According to RPBE on r²SCAN geometries, an additional beryllium atom in the amorphous Ta50Si20N30 matrix (starting positions at the largest voids, after relaxation, mean over sites) (remark: not checked against measurements; a learned potential made the glass) has a solution energy referenced to bulk Be of 0.21 eV.
At the PBEsol on r²SCAN geometries level, an additional hafnium atom in the amorphous Si3N4 matrix (q = +2, E_F = E_g/2 above the VBM, average of the lowest-energy sites of all cells) (remark: not checked against measurements; a learned potential made the glass; the guest binds to a flaw of the glass in some cells) shows a solution energy referenced to bulk Hf of 0.29 eV and an E_sol (ref. free Hf atom) of -6.77 eV.
According to DFT (r2SCAN), S at a vacancy trap on the C sublattice of TiC (Fm-3m) (S coordinated by 6 Ti, vacancy formation energy included, S referenced to S2 gas and removed C to elemental C) (remark: not checked against measurements) has a heat of solution without zero-point correction of -0.89 eV and an E_sol (with ZPE) of -0.84 eV.
At the r²SCAN on r²SCAN+rVV10 geometries level, one H2O molecule in non-crystalline GeO2 (at the minimum-energy site of one simulation cell, centre 2.51 Å from the closest atom of the guest-free glass, closest contact H···O = 1.62 Å) (remark: not checked against measurements; a learned potential made the glass) shows a ΔE_sol (free gas → dissolved state, negative if exothermic) of -0.83 eV.